First-principles data

Calculations on barium-site nickel (Ni<sub>Ba</sub>) in tetragonal perovskite BaTiO<sub>3</sub> with hybrid DFT (HSE06) (remark: the perfect host is probably unstable at 0 K; less sure for a partly filled d or f shell; the host's gap is unsure; this method missed its lab check) yield a (0/-) defect level below the bottom of the conduction band of 0.27 eV.
Calculations on substitutional Cl at the O site in a-InGaZnO with In:Ga:Zn = 2:1:2 (fourfold O site in the pristine host, with Ga at 1.82 Å and In at 2.17, 2.27 and 2.31 Å) with HISS (remark: a learned potential made the glass; not checked against measurements; one site in one model; one of its charges may have a lower form) yield a (+/-) defect level below the bottom of the conduction band of -0.92 eV.
With hybrid DFT (HSE06), we obtain for O_i in a-In-Ga-Zn-O (In:Ga:Zn = 1:1:2) (site hosting a peroxide anion at net defect charge 0, cation–O distances 1.89 and 1.97 Å (both Ga) for one atom, 2.10 Å (Zn) and 2.14 Å (In) for the other) (remark: a learned potential made the glass; not checked against measurements, and a related check on crystals missed; the RPA puts such levels lower in energy; one site in one model; includes a lasting rearrangement of the glass) a (0/2-) defect level below the bottom of the conduction band of 1.26 eV.
With HSE06 (relaxed in HSE06), we obtain for N on O's site in amorphous In-Ga-Zn oxide (In:Ga:Zn = 3:1:1) (at an O site originally bonded to Zn at 1.92 Å, In at 2.06 Å, In at 2.08 Å) (remark: a learned potential made the glass; not checked against measurements, and a related check on crystals missed; the RPA puts such levels lower in energy; one site in one model; includes a lasting rearrangement of the glass) a (+/-) defect level below the bottom of the conduction band of 0.50 eV.